First-principles data

| crystal | case | method | remark | result |
|---|---|---|---|---|
| clean Si(001)-(2×1) | reaction SiF4(g) → SiF3* + F* (dissociative adsorption; the two halves go to the two atoms of one dimer) at whichever two nearby dimer atoms give the lowest path (bare Si and bare Si), 2.36 nm² slab cell | transition-state theory on RPBE//r2SCAN+rVV10 | r2SCAN+rVV10 missed its lab check on barriers | log10 of the rate of crossing the barrier in s⁻¹ (from the gas at 1 Torr, per free site, 400 °C) -2.7; log10 of the rate of crossing the barrier in s⁻¹ (from the gas at 1 Torr, per free site, 600 °C) -1.5; log10 of the rate of crossing the barrier in s⁻¹ (from the gas at 1 Torr, per free site, 800 °C) -0.7; log10 of the rate of crossing the barrier in s⁻¹ (from the gas at 1 Torr, per free site, 1000 °C) -0.2 |
| amorphous SiO2 with 4.1 OH per nm² | etch step (*O)2SiF(OH) + HF(g) → (*O)SiF2(OH) + *OH (HF breaking the Si-O back bond), at a site where one Si atom starts bonded to F at 1.59, O at 1.59, O at 1.61, O at 1.63 Å, 1.45 nm² cell | transition-state theory on RPBE//r2SCAN+rVV10 | r2SCAN+rVV10 missed its lab check on barriers; a higher saddle may lie on the way; one patch of a glass that a learned potential made; one site of one small amorphous model; the reference surface relaxed to a lower form; the surface is metastable, as it has a lower form | log10 of the rate of crossing the barrier in s⁻¹ (from the gas at 1 Torr, per free site, 250 °C) -6.2; log10 of the rate of crossing the barrier in s⁻¹ (from the gas at 1 Torr, per free site, 600 °C) -2.7; log10 of the rate constant of crossing the barrier in s⁻¹ (from the adsorbed state, 25 °C) -6.9; log10 of the rate constant of crossing the barrier in s⁻¹ (from the adsorbed state, 250 °C) 1.3 |